{"compound": "NaCdBi", "space_group": "Pnma", "method": "r²SCAN", "heat of formation [eV per atom]": -0.34}
{"compound": "Ruddlesden-Popper Sr3Fe2O6", "space_group": "I4/mmm", "method": "r2SCAN+U", "average sound velocity vm [km s⁻¹]": 3.78, "maximum sound velocity over all directions [km s⁻¹]": 7.07, "minimum sound velocity over all directions [km s⁻¹]": 2.42, "Zac (polycrystalline) [MRayl]": 32.2, "Cahill minimum thermal conductivity κ_min at room temperature [W/mK]": 1.08}
{"compound": "Au2HgTeS", "space_group": "P31", "method": "r2SCAN+rVV10", "cell volume per atom [Å³/atom]": 27.7}
{"compound": "V2OCl2", "space_group": "I4/mmm", "method": "r²SCAN", "cell volume per atom [Å³/atom]": 18.5}
{"compound": "CrMn2N4", "space_group": "Fd-3m", "method": "r²SCAN", "cell volume per atom [Å³/atom]": 9.7}
{"compound": "W2Mn3Co3O12", "space_group": "P1", "method": "r2SCAN+U", "ρ [g cm⁻³]": 6.72, "energy above the lowest-energy combination of other phases [meV atom⁻¹]": 34}
{"compound": "AgCs2F6", "space_group": "I4/mmm", "method": "r²SCAN", "ρ [g cm⁻³]": 4.36, "energy above the lowest-energy combination of other phases [meV atom⁻¹]": -36, "atomisation energy per atom [eV per atom]": 3.09}
{"compound": "Pt2C2O2Cl3", "space_group": "Cm", "method": "r2SCAN+D4", "cell volume per atom [Å³/atom]": 19.8}
{"compound": "Mg(OH)2·H2O", "space_group": "Cc", "method": "r2SCAN+D3", "ρ [g cm⁻³]": 2.23, "energy above the lowest-energy combination of other phases [meV atom⁻¹]": 48}
{"compound": "CsAu3S2", "space_group": "C2", "method": "HSEsol", "theoretical bandgap [eV]": 3.63}
{"compound": "Mg7Fe4O18H10", "space_group": "P-3m1", "method": "r2SCAN+rVV10", "net magnetization [Bohr magnetons per atom]": 0.00}
{"compound": "perovskite TiNdO2N", "method": "GGA-PBE", "heat of formation [eV per atom]": -2.58}
{"compound": "PtC2O2Cl2", "space_group": "Cmcm", "method": "r2SCAN+D4", "low-frequency dielectric constant": 3.3}
{"compound": "CaFe3O13P3", "space_group": "P21/m", "method": "r2SCAN+U", "remark": "the magnetic order is undecided", "maximum on-site magnetic moment [μ_B]": 4.02, "volume magnetization μ0M [T]": 0.24, "magnetic energy difference ΔE = E_other − EFM (lowest-energy other order) [meV per magnetic atom]": -72}
{"compound": "Cu2Be", "space_group": "I4/mcm", "method": "r²SCAN", "cell volume per atom [Å³/atom]": 10.2}
{"compound": "Lu2BeB2C2", "space_group": "Cmmm", "method": "r²SCAN", "ρ [g cm⁻³]": 8.06, "energy above the lowest-energy combination of other phases [meV atom⁻¹]": 72, "atomisation energy per atom [eV per atom]": 6.25, "density of states at the Fermi level [per eV per atom]": 0.27}